compound  system  theory  remark  result
AlN  hafnium atom occupying an aluminum lattice site (HfAl), charge -1, spin 1, about Cs symmetry, nucleus: Al with 4 N at 1.87 to 1.90 Å, 3.07 Å from the atom with the most spin  hybrid DFT (HSE06)  the ground state is unsure  ²⁷Al quadrupolar coupling constant -1.36 MHz; EFG asymmetry (V$_{xx}$ − V$_{yy}$)/V$_{zz}$ 0.04; N↑ − N↓ in the atom's Voronoi cell 0.015 electrons; site-projected net spin of s character (PAW sphere) 0.003 electrons; atomic d spin population ρ$_d$ (PAW sphere) 0.005 electrons
sapphire (Al$_2$O$_3$)  magnesium–yttrium complex (MgAl–YAl), charge 0, spin 1/2, about C1 symmetry, nucleus: Al with 6 O at 1.85 to 1.96 Å, 1.96 Å from the atom with the most spin  PBEsol on HSE06 geometries  -  ²⁷Al quadrupolar coupling constant 4.04 MHz; N↑ − N↓ in the atom's Voronoi cell 0.001 electrons